compound & space group & theory & remark & formation energy [eV/atom] & expt. \\
\hline
YPt$_5$ & P6/mmm, #191 & DFT-PBEsol & - & -0.66 & - \\
GaAl2N3 & I-4m2 & DFT (LDA) & - & -1.45 & - \\
Y$_2$InCu$_3$O$_6$ & C2/m, #12 & DFT (LDA) & doubtful: it includes the strain energy of another functional's geometry & -2.17 & - \\
ZrTa2C3 & P-3m1 & r²SCAN+rVV10 & doubtful: it includes the strain energy of another functional's geometry & -0.88 & - \\
TiMo3 & Cmmm & PET-OMat-S (machine-learned potential) & - & -0.06 & - \\
ScTi$_3$Ru$_4$ & Im$\bar{3}$m, #229 & PET-OMAD-S (machine-learned potential) & - & -0.70 & - \\
TiWC & P3m1, #156 & DFT-PBEsol & - & -0.52 & - \\
Li$_5$Sn$_2$ & R$\bar{3}$m, #166 & DFT-r2SCAN & - & -0.44 & formation enthalpy = -282 kJ/mol (δ) \\
In2GaN3 & Immm & DFT-PBEsol & - & 0.09 & - \\
NbCu2Ir & P4/mmm & DFT (LDA) & - & -0.02 & - \\
TiNbCN & R3m, #160 & DFT-r2SCAN & - & -1.25 & - \\
TiMoN & P3m1, #156 & DFT-r2SCAN & - & -0.94 & - \\
Ir$_2$Sb & Fm$\bar{3}$m, #225 & DFT-PBEsol & - & 0.22 & - \\
PtNiSi$_4$ & R$\bar{3}$m, #166 & DFT (LDA) & doubtful: it includes the strain energy of another functional's geometry & -0.43 & - \\
TaW2MoC4 & Pmm2 & DFT-PBE & - & -0.21 & - \\
In$_4$SbP$_3$ & P$\bar{4}$3m, #215 & SCAN & - & -0.25 & - \\